Computed values

ωB97M-V//ωB97X-D3(BJ) predicts that I⁻ formation via the gas-phase ion-pair process RhI + e → I⁻ + Rh⁺ + e (remark: not checked against measurements; an atom's spin-orbit lowering may be too small) has a minimum energy thermochemically required for the reaction at 0 K of 6.92 eV. rev-vdW-DF2 gives CO2 on O-precovered Rh(211) (15.0 O/nm²) (A = 1.07 nm²) (remark: the surface itself rearranges; the search may have missed a lower arrangement of the layer) a Bader charge on the adsorbate (net) of 0.00 e, an adsorption-induced work function shift Δφ of 0.00 eV and a harmonic ν_max of the adsorbate of 2334 1/cm. r²SCAN predicts that Zn-site Mn at the (11-20) prism-plane stacking fault in OZn (P6_3mc) (1/2[1-101] translation, in the 0 charge state) has a Q_Bader(Mn), site nearest the fault plane of 1.43 e, a nearest-neighbour distance of Mn at the site closest to the fault plane of 1.989 Å, a Q_Bader(Mn), far from the fault of 1.43 e, a Mn nearest-neighbour distance far from the fault plane of 2.032 Å and a relaxation volume far from the fault of 2.7 Å³. r2SCAN-D4//PBE0-D3(BJ) gives the gas-phase reaction SiH3(CH2Ph) → SiH3 + CH2Ph a bond dissociation energy at 298 K (as an enthalpy) of 280.0 kJ mol⁻¹. RPBE gives the asymmetric 48.9° grain boundary (1 -4 0)/(-10 -2 7) (Σ51) in CsCl-type NiAl (remark: not checked against measurements) a grain boundary energy (γgb) of 1.04 J/m2. r²SCAN gives the point defect Na_i in Al3N4Y (Cm) (atomically ordered alloy) (remark: this charge state isn't settled) a distance between Na and its nearest neighbor N in the 0 charge state of 2.33 Å. HSE06 ΔSCF gives a C atom (bonded to 3 Si at 1.78 to 1.79 Å; 0.0 Å from the defect's centre; 0.9 Å into the 4H-SiC from the interface at the C face (000-1) of 4H-SiC) at a C dangling bond (backed by three Si) (charge -1; 0.9 Å into the 4H-SiC from the interface at the C face (000-1) of 4H-SiC) in a stack of SiO2 on 4H-SiC(0001) and (000-1) (model 4) (remark: atoms' shifts narrowly missed their lab check; one small model of the interface) a C 1s XPS peak shift toward higher binding energy relative to the mean line inside defect-free 4H-SiC of -2.11 eV. ωB97M-V/C-PCM//B3LYP-D4 gives the aqueous reaction Si(CH3)2(OCH3)(CH2OC(O)(C(CH3)(=CH2))) + H2O → Si(OH)(CH3)2(CH2OC(O)(C(CH3)(=CH2))) + CH3OH (undissociated solutes at 1 mol L⁻¹ in pure water, no explicit solvent molecules) (remark: checked against only a few measurements) a ΔrG(25 °C) of -12.8 kJ mol⁻¹. rev-vdW-DF2//r2SCAN+rVV10 gives the reaction Mo(CO)6 → Mo(CO)5* + CO* at a full inhibitor layer of acetylacetone (enol) (bound by Hacac → C5H7O2* + ½ H2; 2.7 per nm²), less one molecule per cell, on bare W(110) surface (supercell area of 1.48 nm²) (remark: not checked against measurements) a ΔE‡ relative to the separated reactants of -4.32 eV, an activation barrier from the adsorbed state of 0.49 eV, an inhibitor-induced shift in transition-state energy (inhibited minus uninhibited surface, each at its best site) of 0.52 eV and an energy change of reaction from isolated reactants to adsorbed products of -4.32 eV. r²SCAN predicts that a Zn atom (neighbours O at 1.94, 2.04 and 2.07 Å; H at 1.66 Å; nearest metal Ga at 2.83 Å; 1.66 Å from the defect) at an O vacancy holding one H (charge +1; as H on metal; the missing O was bonded to 1 In, 1 Ga and 1 Zn; nearest metals Zn at 1.8 Å, In at 2.2 Å, Ga at 2.7 Å, Zn at 3.3 Å and Zn at 3.7 Å) in amorphous 1:3:2 indium-gallium-zinc oxide (remark: such values missed their lab check; a learned potential made the glass) has a QCC C_Q for Zn-67 of 20.4 MHz and an electric field gradient asymmetry parameter of 0.30. HSE06 on r2SCAN geometries gives an O atom (bonded to 2 In and 1 Ga; to 3 In and 1 Ga without the defect; 3.23 Å from the defect) at an O vacancy holding two H (charge +2; as one H on metal and a hydroxyl; the missing O was bonded to 2 Ga and 1 Zn; nearest metals Ga at 1.8 Å, Ga at 1.9 Å, Zn at 2.5 Å, Zn at 3.9 Å and Ga at 3.9 Å) in am-InGaZnO4 (remark: such values missed their lab check; a learned potential made the glass) an electric quadrupole coupling constant C_Q of the O-17 nucleus of 4.90 MHz. B2GP-PLYP-D3(BJ)//ωB97X-D3(BJ) gives gaseous SeCl(NMe2) (name: chloro(dimethylamido)selenium) (remark: not checked against measurements) a vertical IP of 8.69 eV, an adiabatic ionization energy of 8.12 eV, an EA_ad (anion is a loosely bound fragment complex) of 1.64 eV and an E(neutral) − E(anion) at the optimised anion geometry (weakly bound fragments) of 4.12 eV. rev-vdW-DF2 gives cyclo-C(CH3)CH2CH2CH2CH2_ads at the Al/Sc-terminated Al3Sc(111) surface a shortest C–Sc bond length between adsorbate and surface of 2.65 Å, a shortest C–Al bond length between adsorbate and surface of 2.17 Å and a maximum C–C bond distance in the adsorbate of 1.55 Å. r2SCAN+rVV10 predicts that perovskite SrTiO3 ((001) film clamped to the lattice of LaNiO3, space group I4cm, pseudocubic axes a ≤ b) (remark: not checked against measurements) has a unit-cell dimension a of 3.806 Å, a lattice parameter b of 3.806 Å, a c of 4.002 Å, a volume per f.u. of 57.96 Å³ and a mean interoctahedral B–X–B bond angle of 169.2 degrees. ωB97M-V//ωB97X-D3(BJ) gives the gas-phase dissociation dmamp⁺ (rearranged) → (CH3)2NCH2C(O)CH3⁺ + CH3 (parent molecule: 1-dimethylamino-2-methyl-2-propoxyl radical) (remark: not checked against measurements) a dissociation energy at 0 K of 3.16 eV. HSE predicts that the (Si_Hf + F_O) complex in HfO4Zr (Pc) (alloy with ordered site occupancies, energetically preferred defect structure taken separately for each charge) (remark: its two charges lie on unlike sites or axes; not checked against measurements) has a charge-state transition level (+/-) referenced to the VBM of 5.04 eV, a pressure coefficient of the (+1/-1) charge transition level with respect to the valence band edge of 8 meV/GPa and a d[EC − ε(+1/-1)]/dP of 3 meV/GPa. r2SCAN + T-matrix and Boltzmann transport gives the point defect Mn_Si in zinc-blende GeSi (ordered structure, neutral charge state, 3 unpaired electrons, defect concentration 1×10²⁰ cm⁻³) (remark: this method missed its lab check; leaves out scattering by the defect's spin or reorientation; rough, as its electronic state depends on the k-points; the real, disordered material conducts heat much less well; sensitive to a small gap between the defect's levels) a defect contribution to the mean phonon scattering rate at 0.5 THz of 0.19 ns⁻¹, a defect contribution to the mean phonon scattering rate at 1 THz of 4.7 ns⁻¹, a defect contribution to the mean phonon scattering rate at 1.5 THz of 74 ns⁻¹, a defect contribution to the mean phonon scattering rate at 2 THz of 250 ns⁻¹, a defect contribution to the mean phonon scattering rate at 3 THz of 110 ns⁻¹ and a defect contribution to the mean phonon scattering rate at 4 THz of 90 ns⁻¹. transition-state theory on ωB97M-V//r2SCAN+rVV10 predicts that tetrakis(dimethylamido)hafnium adsorbed on a full inhibitor layer of butylphosphonic acid (bound by BuPO3H2 + OH* → PC4H10O3* + H2O; 3.3 per nm²) on amorphous HfO2 with 6.7×10¹⁴ OH/cm² (supercell area of 1.19 nm²) (remark: not checked against measurements; one patch of a glass that a learned potential made; with estimated vibrations) has a molecular desorption activation energy from the local Arrhenius slope at 250 °C of 0.76 eV, a decadic logarithm of the molecular desorption rate constant in s⁻¹ at 150 °C of 10.0, a decadic logarithm of the molecular desorption rate constant in s⁻¹ at 250 °C of 11.8 and a decadic logarithm of the molecular desorption rate constant in s⁻¹ at 350 °C of 12.9. RPBE + transition-state theory with a kT/h prefactor gives a Si dangling bond (backed by three Si, a centre of the Pb family) near the interface of Si(001)/Si2N2O interface (0.8 Å into the Si from interface 1, total charge 0, reaction: Si-H → H in one of that atom's back bonds) (remark: one path at one site in one model; the same calculation in HSE06 missed its lab check) a lg(kf/s⁻¹), ZPE-corrected, at 125 °C of -7.0 and a lg(kf/s⁻¹), ZPE-corrected, at 400 °C of 1.4. r2SCAN+rVV10 with HSE06 band edges gives the point defect Ce_W in tungstenite (S2W) (P6_3/mmc) (remark: less sure for a partly filled d or f shell; not checked against measurements) a charge-state transition level (-/2-) referenced to the VBM of 0.81 eV and a charge-state transition level (-/2-) under the CBM of 0.77 eV. PBE0-D3(BJ)/SMD//B3LYP-D4 gives the aqueous cleavage of the Si-N bond of SiF3-NHSiH3 (a cluster model of silicon nitride) by HF with H3PO4 (3 further explicit waters, etchant at 1 mol/L, its parts already together, associative path) (remark: this method missed its lab check; rough, as its top isn't a saddle; ωB97M-V's Si-N barriers are far below those from measured etch rates) a Δ‡G at 25 °C (greatest increase from the reactants or any preceding local minimum, counting those off the path) of 52.1 kJ mol⁻¹ and a log10 of the reaction rate per bond in 1/s from the Eyring equation at 25 °C with the preassociated etchant complex at 1 M of 3.7. ωB97M-V//r2SCAN+rVV10 gives the reaction [C4H9O3P]H* + Hf(MeCp)2Me(OMe) → [C4H9O3P]Hf(MeCp)2(OMe)* + CH4 (Hf(MeCp)2Me(OMe) = methoxo(methyl)bis(methylcyclopentadienyl)hafnium) at a full inhibitor layer of butylphosphonic acid (bound by BuPO3H2 + OH* → PC4H10O3* + H2O; 3.4 per nm²) on amorphous SiO2 with 4.1×10¹⁴ OH/cm² (supercell area of 1.45 nm²) (remark: not checked against measurements; a spectator ligand has slipped on or left its metal; one patch of a glass that a learned potential made; the separated products may be too high; the slab has a lower form) a ΔE, separated reactants → separated products of -1.42 eV. scalar-relativistic PBE0 gives the isolated neutral B–Al diatomic system (lowest-lying state found, central collision (b = 0), energy in the centre-of-mass frame) (remark: not checked against measurements) a r_min at 1000 eV of 0.2588 Å and a r_min at 3000 eV of 0.1388 Å. transition-state theory on r2SCAN+rVV10 gives the reaction GaH(g) + NH2* → NH(GaH2)* (insertion in a surface bond) at a surface Al atom on AlN(0001) with H background coverage around the reaction site (θ(H) = 3/4, H adsorbed on a neighbouring Al atom, in-plane cell area 1.00 nm²) (remark: not checked against measurements; a lower path may exist; the surface rearranged as it relaxed) a lg(r/s⁻¹) per free surface site, gas → TS, 1 Torr, 1100 °C of 2.5, a lg(r/s⁻¹) per free surface site, gas → TS, 1 Torr, 1350 °C of 2.6, a lg(r/s⁻¹) per free surface site, gas → TS, 1 Torr, 1600 °C of 2.7, a log k (base 10, s⁻¹) referenced to the adsorbed state, T = 1100 °C of 3.3, a log k (base 10, s⁻¹) referenced to the adsorbed state, T = 1350 °C of 4.9 and a log k (base 10, s⁻¹) referenced to the adsorbed state, T = 1600 °C of 6.1.